Computed values

r2SCAN meta-GGA run on LiNbO₃ (R3c, rhombohedral), LiNbO3-type structure, in compression along [2-1-10], other stresses relaxed finished: lateral strain ε_lat normal to the plane containing the load axis and [011̄0] at 0.8% longitudinal compressive strain = 0.2 %, lateral strain ε_lat normal to the plane containing the load axis and [011̄0] at 2% longitudinal compressive strain = 0.5 %, lateral strain ε_lat normal to the plane containing the load axis and [011̄0] at 4% longitudinal compressive strain = 1.0 %, lateral strain ε_lat normal to the plane containing the load axis and [011̄0] at 6% longitudinal compressive strain = 1.5 %, lateral strain ε_lat normal to the plane containing the load axis and [011̄0] at 8% longitudinal compressive strain = 2.1 %, lateral strain ε_lat normal to the plane containing the load axis and [011̄0] at 10% longitudinal compressive strain = 2.6 %
transition-state theory on rev-vdW-DF2//r2SCAN+rVV10 run on Cu(111) (clean surface), reaction Ru(tmm)(CO)3 → Ru(CO)3* + tmm* (Ru(tmm)(CO)3 = tricarbonyl(trimethylenemethane)ruthenium) at a full inhibitor layer of hexanethiol (bound by HexSH → C6H13S* + ½ H2; 6.1 per nm²), less one molecule per cell,, 1.48 nm² cell, gas at 10 Pa (remark: not checked against measurements; a surface atom is drawn up, over an unknown barrier; from a constrained structure, not a true saddle; with estimated vibrations) finished: log10 of the forward rate constant from the adsorbed state (s⁻¹) at 250 °C = -26.7
transition-state theory on r2SCAN+rVV10 run on Mo(110) (clean surface), reaction [CHO2]* + Mo(CO)6 → [CHO2]Mo(CO)5* + CO at a full inhibitor layer of HCOOH (bound by HCOOH → CHO2* + ½ H2; 7.2 per nm²), 1.54 nm² cell, gas at 10 Pa (remark: not checked against measurements; with estimated vibrations) finished: lg(r_net / s⁻¹) per site, competing pathways excluded, T = 150 °C = -18.5, lg(r_net / s⁻¹) per site, competing pathways excluded, T = 250 °C = -15.7, lg(r_net / s⁻¹) per site, competing pathways excluded, T = 350 °C = -13.7
rev-vdW-DF2//r2SCAN+rVV10 run on HF on clean amorphous InGaZnO₄, coverage 0.86 per nm², intact (remark: not checked against measurements; one small patch, and a learned potential made the glass; at best metastable, as a reacted form is lower in r2SCAN+rVV10) finished: E_ads (negative for stable adsorption) = -0.73 eV
r2SCAN meta-GGA run on amorphous phase of In-Ga-Zn-O with 4:2:3 cation stoichiometry, In atom (neighbours O at 2.02, 2.06, 2.14, 2.15 and 2.25 Å; nearest metal In at 3.26 Å; 4.81 Å from the defect) at an O vacancy holding one H (charge 0; as H on metal; the missing O was bonded to 1 In, 1 Ga and 2 Zn; nearest metals In at 1.7 Å, In at 2.2 Å, In at 2.3 Å, Zn at 2.9 Å and Ga at 3.4 Å) (remark: a learned potential made the glass; this form is never the stable one in HSE06) finished: s-orbital spin population in the atom's PAW sphere = 0.003 electrons, p-projected spin density integrated over the atomic PAW sphere = 0.002 electrons, d component of the site-projected spin magnetisation (PAW sphere) = 0.001 electrons
scalar-relativistic Hartree-Fock run on an isolated pair of neutral Sr and Au atoms, lowest electronic state found, classical scattering by the repulsive part of the potential, by centre-of-mass energy (remark: not checked against measurements) finished: momentum-transfer cross section at 100 eV = 5.26 Å², momentum-transfer cross section at 300 eV = 3.40 Å², momentum-transfer cross section at 1000 eV = 1.97 Å², momentum-transfer cross section at 3000 eV = 1.08 Å²
r2SCAN meta-GGA run on Re segregant at the N-terminated Mo(110)/WC-type TaN(0001) coincidence interface, one solute atom per 1.05 nm², matched at 15:14 surface cells, rotated by 0.4°, TaN strained by 1.4% and -0.7% (remark: this method missed its lab check; an idealized interface, with no sites tried inside the TaN; the fracture surfaces are metastable; may not be fully relaxed) finished: free-surface minus interface segregation energy per solute atom (Rice-Wang, negative = embrittling), with the solute on the Mo fracture surface = 0.17 eV, ΔW_sep (solute on the Mo fracture surface) = 0.03 J m⁻²
rev-vdW-DF2 run on adsorbed CCN on Al-terminated Al₃Ti(110) finished: net QTAIM charge on the adsorbate = -2.54 e, ΔΦ upon adsorption (1 adsorbate per 1.4 nm²) = -0.05 eV, highest unscaled harmonic adsorbate frequency ω_max = 1810 cm^-1